{"formula": "Σ7 (321) symmetric tilt boundary about [-111] in CsCl-type NiAl with manganese in place of aluminum", "case": "3.26 solute atoms per nm²", "xc": "DFT-LDA", "magnetic moment of the Mn solute [μB]": 3.33}